- orthorhombic ordered Hg$_{0.2}$Mg$_{0.8}$S$_{0.6}$Se$_{0.4}$ [Imm2, No. 44]: MS-PBEl (remark: doubtful: it includes the strain energy of another functional's geometry) formation energy -1.13 eV/atom
- Mo4NiGaS8 [F-43m]: PBEsol formation energy -0.83 eV/atom
- orthorhombic Cu$_{3}$AsS$_{3}$Se [Ama2, No. 40]: PET-OMat-S (machine-learned potential) formation energy -0.19 eV/atom
- rhombohedral ordered In$_{0.75}$Al$_{0.25}$P [R-3m, No. 166]: HSE06 (remark: doubtful: it includes the strain energy of another functional's geometry) formation energy -0.08 eV/atom
- monoclinic ordered ZrW$_{0.5}$Mo$_{0.5}$Cr [C2/m, No. 12]: rVV10 (remark: doubtful: it includes the strain energy of another functional's geometry) formation energy -0.05 eV/atom
- Zr3Sc3Rh4In6 [Amm2]: MACE-MPA-0 (machine-learned potential) formation energy -0.64 eV/atom
- CuB2SiO6 [No. 148]: GAM formation energy -1.69 eV/atom
- Cd2AlBiO6 [R3]: r2SCAN formation energy -1.65 eV/atom
- orthorhombic ordered Hf$_{1.5}$Zr$_{0.5}$Sb$_{2}$O [Amm2, No. 38]: MACE-MPA-0 (machine-learned potential) formation energy -1.03 eV/atom
- triclinic Ca$_{5}$MgIr$_{2}$O$_{12}$ [P1, No. 1]: SevenNet-l3i5 (machine-learned potential) formation energy -2.08 eV/atom
- orthorhombic TiMnFe$_{2}$Ir$_{2}$Al$_{2}$ [Fmm2, No. 42]: r2SCAN (remark: doubtful: it includes the strain energy of another functional's geometry) formation energy -0.54 eV/atom
- tetragonal BaCu$_{2}$FeS$_{4}$ [I-42m, No. 121]: r2SCAN formation energy -0.87 eV/atom